When ordered AlP0.4As0.6 (space group I-4m2, no. 119) (ε_biax = -1% in the (110) plane) is calculated with r²SCAN, the calculated energy gap is 1.69 eV. When Pb3Si5 (space group R3m, no. 160) is calculated with GGA-PBEsol (remark: without LO-TO splitting), the maximum zone-center phonon frequency (no LO-TO splitting) is 435 cm^-1. When Ta3Mn (space group P4/mmm) is calculated with RPA@r2SCAN, the enthalpy of formation is -0.10 eV per atom. When ordered Ta0.2Nb0.8 (space group R-3m, no. 166) is calculated with GGA-PBEsol, the bulk modulus is 187 GPa. When MgZnS2 (space group I-42d) (+3% uniaxial strain along [110]) is calculated with r²SCAN (remark: without LO-TO splitting), the maximum zone-center phonon frequency (no LO-TO splitting) is 346 cm^-1. When Ni4Pd3Cu (space group R-3m, no. 166) is calculated with r2SCAN+rVV10, the magnetization M is 0.50 Bohr magnetons per atom. When Cu3Si (space group P4/mmm, no. 123) (in the unit cell of Ru3Si) is calculated with GGA-PBEsol, the electronic density of states near the Fermi level (within about 0.2 eV) is 0.296 states/eV per atom, the average Fermi velocity is 8.244 10⁵ m/s, the ħω_p (directional average) is 7.538 eV, the ħω_p,ab is 7.842 eV, the c-axis Drude plasma frequency is 6.892 eV and the (ρλ)_avg over directions is 8.527 10⁻¹⁶ Ω m². We ran r²SCAN on HgCd5S5Se (space group P3m1, no. 156) and found that its atomic volume is 26.1 Å³/atom.